Computed values

Crystal & Symmetry & System & Method & Result \\
\hline
Sc3Ni2Al & P4/mmm & - & PET-OMat-S (machine-learned potential) & shear modulus (Hill average) 45.44 GPa; Young's modulus (Hill average) 117.3 GPa; elastic constant C11 150.0 GPa; elastic constant C12 58.44 GPa; elastic constant C13 75.30 GPa; elastic constant C33 121.2 GPa \\
HfZrMo4O16 & C2 & +1% biaxial strain in the (001) plane, other dimensions held & DFT-r2SCAN & median energy of the optical transitions 6.970 eV; energy relative to the unstrained cell 1.736 meV/atom; mean in-plane stress, positive in tension 2.538 GPa \\
UPdCu$_4$ & F$\bar{4}$3m, No. 216 & - & DFT-PBEsol & bulk modulus 173 GPa \\
NiRhPdGa & F$\bar{4}$3m, No. 216 & ε$_{biax}$ = +2% in the (001) plane & DFT (LDA) & volume 12.8 Å³/atom \\